First-principles data

cyclo[C(CHCH3)CHCHCHCH] adsorbed on Ni(111); detailed balance with unit sticking on optB88-vdW//rev-vdW-DF2 (remark: the same calculation in rev-vdW-DF2 missed its lab check on binding energies); log10 of the thermal desorption rate constant k_des in s⁻¹ at 200 °C: -9.9; log10 of the thermal desorption rate constant k_des in s⁻¹ at 300 °C: -4.9; log10 of the thermal desorption rate constant k_des in s⁻¹ at 400 °C: -1.4
a-InGaZnO4 (low density, 4.75 g/cc), In atom (with a share of the trapped electrons; neighbours O at 2.09, 2.11, 2.22 and 2.33 Å; nearest metal In at 2.86 Å; 2.14 Å from the defect) at an O vacancy (charge 0; the missing O was bonded to 3 In; nearest metals In at 1.9 Å, In at 2.1 Å, In at 2.4 Å, Ga at 3.3 Å and Ga at 3.6 Å); DFT (r2SCAN) (remark: not checked against measurements; a learned potential made the glass; with the core hole its sign may differ); initial-state In 1s core-level binding energy shift relative to the In average in the defect-free film: 0.42 eV; initial-state contribution to the In 1s binding energy shift, referenced to the same atom with no defect present: 0.61 eV
carbon-doped oxide (SiCOH) with one CH3 for every three Si (amorphous Si30C10O55H30 model), reaction Si-CH3 + H2 → Si-H + CH4 of one molecule with one Si-CH3 bond, at one 1.83 Å bond picked as typical, with the attacked Si bonded to 3 O and 1 C, and the leaving C to 3 H and 1 Si at angles of 110°, 111° and 112° to the bond; r2SCAN+rVV10 (remark: barely checked against measurements; the glass is a bond-switching model; other bonds change too; probably about 0.2 eV too low, to judge by coupled cluster on molecules); E(TS) − E(free molecule) − E(empty glass): 2.93 eV; E_a (from the molecule's lowest state next to the bond): 2.94 eV
HF-aided aqueous reaction of water with the SiO2 model cluster Si(OH)2F-OSiH3 that breaks the Si–O bond, 3 further explicit waters, etchant at 1 mol/L, associative path; r2SCAN-D4/SMD//B3LYP-D4 (remark: this method missed its lab check; in ωB97M-V/SMD it lies below a neighboring minimum, so is no barrier from that side); G_rel of the 2nd TS (H transfer, 25 °C, reference: reactants at infinite separation): 47.5 kJ mol⁻¹